DFT results

gaseous W(NtBu)2(OEt)2 was studied in PBE0-D3(BJ), where its W-N bond length (central atom to ligand) equals 1.748 Å, its W-O bond length (central atom to ligand) equals 1.887 Å, its q(W) of the central atom, IAO equals 1.64 e and its net Bader charge on the W center equals 2.70 e. Within ωB97X-D3(BJ), gaseous W(N2) (name: (dinitrogen)tungsten) (remark: a ground state's spin is unsure) is found to have a distance from central W to ligand N of 1.983 Å. the gas-phase protolysis WCl5 + (CH3)3CNH2 → W((CH3)3CNH)Cl4 + HCl was studied in ωB97X-D3(BJ), where its r(W–N) for the bond formed in the first product equals 1.88 Å, its Mayer bond order between the newly bonded W and N atoms in the first product equals 1.44, its charge on W in the first product from Hirshfeld population analysis equals 0.55 e, its H–Cl internuclear separation for the new bond in the second-listed product equals 1.28 Å and its Mayer bond index for the H-Cl bond formed in the second product equals 0.99. gaseous W(NtBu)2Br2 was studied in PBE0-D3(BJ), where its W-N bond length (central atom to ligand) equals 1.732 Å, its W-Br bond length (central atom to ligand) equals 2.430 Å, its q(W) of the central atom, IAO equals 1.27 e and its net Bader charge on the W center equals 2.31 e. the gas-phase reaction WCl5 + Si(NH2)(OSiH3)3 → W(NH2)Cl4 + SiCl(OSiH3)3 (second reactant: a molecular model of an amino group on oxide; surface modeled: silicon oxynitride) was studied in ωB97X-D3(BJ), where its r(W–N) for the bond formed in the first product equals 1.89 Å, its Mayer bond order between the newly bonded W and N atoms in the first product equals 1.41, its charge on W in the first product from Hirshfeld population analysis equals 0.55 e, its Si–Cl internuclear separation for the new bond in the second-listed product equals 2.06 Å, its Mayer bond index for the Si-Cl bond formed in the second product equals 1.12 and its Hirshfeld charge q(Si) at the reaction site of product 2 equals 0.57 e. Within ωB97X-D3(BJ), the gas-phase reaction WF6 + cyclo[NHSiH2NHSiH2] → W(cyclo[NSiH2NHSiH2])F5 + HF (second reactant: a molecular model of a silazane ring of two Si; surface modeled: silicon nitride) is found to have a r(W–N) for the bond formed in the first product of 1.89 Å, a Mayer bond order between the newly bonded W and N atoms in the first product of 1.32, a charge on W in the first product from Hirshfeld population analysis of 0.93 e, a H–F internuclear separation for the new bond in the second-listed product of 0.93 Å and a Mayer bond index for the H-F bond formed in the second product of 0.97.